Computed values

* CuPt-ordered InGaAs2 (R3m): PBE+D3(BJ) (remark: doubtful: it includes the strain energy of another functional's geometry) ΔH_f -0.21 eV/atom
* YSc₂In₂N₅ (R3m): DFT (PBEsol) ΔH_f -1.12 eV/atom